Simulation summary

rev-vdW-DF2 predicts that CHCCHCC adsorbed on Al/Co-terminated CoAl(110) precovered with 4.4 O per nm² (0.91 nm² cell) (remark: the layer rearranges into a lower form than its reference) has a Bader charge on the adsorbate (net) of -2.08 e, a work function change upon adsorption, ΔΦ of -0.42 eV and a highest harmonic vibrational frequency of the adsorbate of 3042 cm⁻¹. ωB97X-D3(BJ) predicts that gaseous TeMe(NHtBu) (name: (tert-butylamido)(methyl)tellurium) has a net atomic charge of tellurium in the Hirshfeld scheme of 0.13 e, a methyl ligand Hirshfeld charge q(Me) of -0.03 e and a Hirshfeld charge on the tert-butylamido ligand of -0.10 e. r²SCAN gives a Si dangling bond (backed by three Si, a centre of the Pb family) with added F near the interface of HfO₂/SiO₂/Si(110) (at a depth of 0.9 Å in Si, measured from interface 1 between its upper (110) face and SiO₂) (remark: one site in one model; shallow levels aren't counted; a lower structure may be missing) a Fermi-level-independent charge state within the band gap of Si of 0.00 e. HISS gives an In dangling bond (backed by two P and one O) with added OH near the interface of Al2O3 on In-terminated InP(001) (0.4 Å deep in InP, from interface 1 at its cation-terminated top (001) face bordering Al₂O₃) (remark: one site in one model; includes a wider rearrangement of the stack; the site was built around H, so may be tight; a lower structure may be missing; the passivant also bonds to other atoms; not checked against measurements) a passivation reaction energy (negative = exothermic) with O₂ and H₂ molecules as reservoirs, EF at mid-gap of InP of -3.17 eV and a passivation energy ΔE_pass with H₂O as precursor and 1/2 H₂ as by-product (negative = exothermic), EF at midgap of InP of -0.41 eV. HSE06 (partly with r²SCAN force constants) + T-matrix and Boltzmann transport gives Cl on As's site in cubic BAs (F-43m) (charge +2, no free-carrier scattering, 1e20 defects/cm³) (remark: the same calculation in r2SCAN missed its lab check on dopants that give free carriers; from a small supercell, whose images affect the defect strongly; rough, as an atom is too loosely held to be harmonic) a suppression of the phonon thermal conductivity at 300 K of 94 % and an excess thermal resistivity at 300 K of 9.5 m K/kW. r²SCAN predicts that a Zn atom (bonded to 4 O; 3.33 Å from the defect) at an O vacancy with one H 3.9 Å away (charge -1; as H on metal; the missing O was bonded to 1 Ga and 3 Zn; the metals nearest to the vacant site are Zn at 1.5 Å, Zn at 1.6 Å, Zn at 1.8 Å, Zn at 2.0 Å and Zn at 3.3 Å) in a-Ga-Zn-O (cation ratio Ga:Zn = 1:2) (remark: such values missed their lab check; a learned potential made the glass; metals trap two of the electrons, and in HSE06 such forms are almost never as stable as charge +1) has a C_Q(⁶⁷Zn) of 12.3 MHz and an electric-field-gradient (EFG) asymmetry η of 0.69. HSE06 gives Ce on B's site in BN (F-43m) (remark: not checked against measurements) an upper limit of the stable charge-state range of 1 e and a lowest thermodynamically stable charge state of 0.00 e. ωB97M-V/SMD//B3LYP-D4 gives the second intermediate in the aqueous cleavage of the Si-P bond of SiH2(OH)-PH2 (a cluster model of phosphorus-doped silicon) by water (helped by H3PO4) (3 further explicit waters, etchant at 1 mol/L, associative path; at this point: adduct) a Wiberg bond index of the Si–P bond to the leaving group of 0.49, an IAO net charge q(Si) of the central atom of 1.21 e and an IAO charge on the leaving P of 0.26 e.